[DFT (PBEsol)] C₃O₂Zr₆ [C2/m, no. 12], neutral zirconium vacancy (VZr) (site 2 of 2), 33-atom supercell, referenced to the pure elements: energy of formation = 4.4 eV